Computed values

When SbF3 (Pnma, orthorhombic) is calculated with r2SCAN+D3, the net magnetization is 0.00 μB/atom.

When AlO(OH) (Pmn21) is calculated with DFT-PBEsol, the net magnetization is 0.00 μB/atom.

When CaHfRh2 (Fm-3m, cubic) is calculated with DFT (r2SCAN), the net magnetization is 0.00 μB/atom.

When SrAg2P2 (I4/mmm, tetragonal) is calculated with DFT (r2SCAN), the net magnetization is 0.00 μB/atom.

When Hf2TiCS2 (R-3m, rhombohedral) is calculated with DFT (r2SCAN) (remark: the magnetic order is undecided), the net magnetization is 0.00 μB/atom.

When CaMg2TeBr4 (P-3m1, trigonal) is calculated with r2SCAN+D3, the net magnetization is 0.00 μB/atom.

When Rb2O (P-3m1, trigonal) is calculated with rev-vdW-DF2, the net magnetization is 0.00 μB/atom.

When ScInS2 (R-3m, rhombohedral) is calculated with DFT (r2SCAN), the net magnetization is 0.00 μB/atom.

We ran r2SCAN+rVV10 on La3Y (Pm-3m) and found that its net magnetization is 0.00 μB/atom.

When RbGeBrF3 (Cm, monoclinic) is calculated with DFT (r2SCAN), the net magnetization is 0.00 μB/atom.

When LaYIr2P2 (Imm2, orthorhombic) is calculated with DFT (r2SCAN), the net magnetization is 0.00 μB/atom.

We ran DFT (r2SCAN) on Sm2O2(CN2) (P-3m1, trigonal) (remark: 4f moments left out) and found that its net magnetization is 0.00 μB/atom.